First-principles data

Within PBEsol, polar orthorhombic (Pca21) Hf0.5Zr0.5O2 with Al on 6.25% of the cation sites and Ta on 6.25% of the cation sites ((001) film at 0% biaxial strain, one quasi-random Hf14Zr14Al2Ta2O64 cell) (remark: not checked against measurements) is found to have a direction-averaged clamped-strain static permittivity of 24.7, a κ along the surface normal of the film (static, fixed strain) of 26.1, a direction-averaged optical permittivity of 5.30, a static relative permittivity ε$_{r}$ along the long axis a at constant strain of 20.8, a static dielectric constant along b at fixed strain of 27.2 and a static relative permittivity ε$_{r}$ along the polar c-axis at constant strain of 26.1.

P42/nmc tetragonal ZrO$_{2}$ containing 6.25% calcium and 6.25% molybdenum on the metal sites (fully relaxed Zr$_{28}$Ca$_{2}$Mo$_{2}$O$_{64}$ supercell, one special quasi-random structure) was studied in r²SCAN (remark: the same calculation in r2SCAN+rVV10 missed its lab check; the tetragonal cell is distorted, and is tetragonal only on average), where its direction-averaged clamped-strain static permittivity equals 38.4, its smallest principal component of the clamped static dielectric tensor equals 23.6, its intermediate principal component of the static permittivity tensor (clamped) equals 43.8 and its largest eigenvalue of the static dielectric tensor at fixed strain equals 47.8.

Within HSE06, monoclinic ZrO$_{2}$, space group P21/c, with Ge on 3.12% and Sn on 3.12% of cation sites (fully relaxed Zr$_{30}$GeSnO$_{64}$ supercell, one special quasi-random structure) is found to have a direction-averaged clamped-strain static permittivity of 19.3, a smallest principal component of the clamped static dielectric tensor of 16.4, an intermediate principal component of the static permittivity tensor (clamped) of 19.7 and a largest eigenvalue of the static dielectric tensor at fixed strain of 21.7.

Within PBEsol, Ca-site-substituted CaTiO$_{3}$ in the perovskite structure (1 Cd per 8 f.u.) (unstressed, Pm symmetry, axes ordered a ≤ b ≤ c (pseudocubic), single domain, 0 K, fixed strain) (remark: the same calculation in r2SCAN+rVV10 missed its lab check; the perovskite cell's tilts and polarity may come from its cation order; the cell is polar, so this may be a frozen ferroelectric's response; r2SCAN+rVV10 overestimates undoped CaTiO3's permittivity) is found to have a mean static relative permittivity of 196, a total (electronic + ionic) dielectric constant along a of 259, an ε$_{b}$(0) of 209 and a static dielectric constant along c of 119.

Within r²SCAN+rVV10, the P42/nmc tetragonal polymorph of HfO$_{2}$ with 3.12% of the anion sites substituted by N and 3.12% by H (fully relaxed Hf$_{32}$O$_{60}$N$_{2}$H$_{2}$ supercell) (remark: this method missed its lab check; linear only in small fields; functionals disagree widely) is found to have a direction-averaged clamped-strain static permittivity of 82.3, a smallest principal component of the clamped static dielectric tensor of 18.2, an intermediate principal component of the static permittivity tensor (clamped) of 90.7 and a largest eigenvalue of the static dielectric tensor at fixed strain of 137.8.

Within r²SCAN+rVV10, polar orthorhombic HfO$_{2}$ (space group 29) with cation-site Lu at 6.25% and compensating O vacancies on 1.56% of the O sublattice ((111)-oriented film at +2% biaxial strain, single Hf$_{30}$Lu$_{2}$O$_{63}$ special quasirandom structure) (remark: not checked against measurements) is found to have a direction-averaged clamped-strain static permittivity of 23.6, a κ along the surface normal of the film (static, fixed strain) of 21.8, a direction-averaged optical permittivity of 4.66, a static relative permittivity ε$_{r}$ along the long axis a at constant strain of 19.9, a static dielectric constant along b at fixed strain of 24.9 and a static relative permittivity ε$_{r}$ along the polar c-axis at constant strain of 25.9.

Within LDA, P42/nmc tetragonal Hf$_{0.5}$Zr$_{0.5}$O$_{2}$ containing 6.25% magnesium and 6.25% tungsten on the metal sites (fully relaxed Hf$_{14}$Zr$_{14}$Mg$_{2}$W$_{2}$O$_{64}$ supercell, one special quasi-random structure) (remark: the same calculation in r2SCAN+rVV10 missed its lab check; the tetragonal cell is distorted, and is tetragonal only on average) is found to have a direction-averaged clamped-strain static permittivity of 42.0, a smallest principal component of the clamped static dielectric tensor of 20.5, an intermediate principal component of the static permittivity tensor (clamped) of 45.5 and a largest eigenvalue of the static dielectric tensor at fixed strain of 60.0.

perovskite BaZrO3 with 4 Hf for Zr in 8 formula units (one quasi-random cell, stress-free, space group P2/m, pseudocubic axes a ≤ b ≤ c, single domain at 0 K and fixed strain) was studied in PBEsol (remark: the same calculation in r2SCAN+rVV10 missed its lab check; its symmetry isn't settled), where its mean static relative permittivity equals 48.5, its total (electronic + ionic) dielectric constant along a equals 49.2, its ε$_{b}$(0) equals 49.3 and its static dielectric constant along c equals 47.1.

Within LDA, polar orthorhombic ZrO$_{2}$ (space group 29) with cation-site Eu at 12.5% and compensating O vacancies on 3.12% of the O sublattice (fully relaxed Zr$_{28}$Eu$_{4}$O$_{62}$ supercell, one special quasi-random structure) (remark: a more distorted form of the stress-free polar phase is lower) is found to have a direction-averaged clamped-strain static permittivity of 35.1, a static relative permittivity ε$_{r}$ along the long axis a at constant strain of 21.0, a static dielectric constant along b at fixed strain of 27.5 and a static relative permittivity ε$_{r}$ along the polar c-axis at constant strain of 56.8.

Within LDA, perovskite BaZrO3 with 1 Nb for Zr and 1 N for O in 8 formula units (lowest arrangement found, stress-free, space group P4, pseudocubic axes a ≤ b ≤ c, single domain at 0 K and fixed strain) (remark: the same calculation in r2SCAN+rVV10 missed its lab check) is found to have a mean static relative permittivity of 56.4, a total (electronic + ionic) dielectric constant along a of 61.9, an ε$_{b}$(0) of 61.9 and a static dielectric constant along c of 45.4.

Within PBEsol, P42/nmc tetragonal HfO$_{2}$ containing 6.25% strontium and 6.25% tungsten on the metal sites (fully relaxed Hf$_{28}$Sr$_{2}$W$_{2}$O$_{64}$ supercell, one special quasi-random structure) (remark: the same calculation in r2SCAN+rVV10 missed its lab check; the tetragonal cell is distorted, and is tetragonal only on average) is found to have a direction-averaged clamped-strain static permittivity of 29.4, a smallest principal component of the clamped static dielectric tensor of 25.6, an intermediate principal component of the static permittivity tensor (clamped) of 29.6 and a largest eigenvalue of the static dielectric tensor at fixed strain of 32.9.

perovskite BaZrO3 with 1 La for Ba and 1 K for Ba in 8 formula units (lowest arrangement found, stress-free, space group P-4m2, pseudocubic axes a ≤ b ≤ c, single domain at 0 K and fixed strain) was studied in r²SCAN+rVV10 with PBEsol's Born charges and ε∞ (remark: this method missed its lab check), where its mean static relative permittivity equals 49.0, its total (electronic + ionic) dielectric constant along a equals 47.1, its ε$_{b}$(0) equals 47.1 and its static dielectric constant along c equals 52.7.

Within r²SCAN, monoclinic HfO$_{2}$, space group P21/c, with Sc on 3.12% and V on 3.12% of cation sites (fully relaxed Hf$_{30}$ScVO$_{64}$ supercell, one special quasi-random structure) is found to have a direction-averaged clamped-strain static permittivity of 19.2, a smallest principal component of the clamped static dielectric tensor of 15.2, an intermediate principal component of the static permittivity tensor (clamped) of 20.2 and a largest eigenvalue of the static dielectric tensor at fixed strain of 22.3.

P42/nmc tetragonal HfO$_{2}$:(Al,H), Al on 6.25% of cation sites, H on 3.12% of anion sites (fully relaxed Hf$_{30}$Al$_{2}$O$_{62}$H$_{2}$ supercell, one special quasi-random structure) was studied in PBEsol (remark: the same calculation in r2SCAN+rVV10 missed its lab check; the tetragonal cell is distorted, and is tetragonal only on average; the cell is held, and may deform if free; functionals disagree widely), where its direction-averaged clamped-strain static permittivity equals 59.1, its smallest principal component of the clamped static dielectric tensor equals 18.6, its intermediate principal component of the static permittivity tensor (clamped) equals 65.0 and its largest eigenvalue of the static dielectric tensor at fixed strain equals 93.5.

Within LDA, tetragonal (P42/nmc) ZrO2 with Ge on 6.25% of the cation sites and Sn on 6.25% of the cation sites (stress-free, one quasi-random Zr28Ge2Sn2O64 cell) (remark: the same calculation in r2SCAN+rVV10 missed its lab check; the cell is held, and may deform if free; functionals disagree widely) is found to have a direction-averaged clamped-strain static permittivity of 34.9, a smallest principal component of the clamped static dielectric tensor of 21.0, an intermediate principal component of the static permittivity tensor (clamped) of 41.3 and a largest eigenvalue of the static dielectric tensor at fixed strain of 42.5.

rutile-structured TiO$_{2}$ with P-for-Ti substitutions and Ti vacancies (4 and 1, respectively, per 16 f.u.) (lowest-energy arrangement identified, unstressed, P1, a ≤ b in the ideal rutile setting, single-domain constant-strain response at 0 K) was studied in PBEsol (remark: the same calculation in r2SCAN+rVV10 missed its lab check; the rutile cell can't hold a distortion that may lower it; the cell is polar, so this may be a frozen ferroelectric's response; undoped rutile TiO2 comes out much too soft), where its mean static relative permittivity equals 34.3, its total (electronic + ionic) dielectric constant along a equals 34.9, its ε$_{b}$(0) equals 34.5 and its static dielectric constant along c equals 33.6.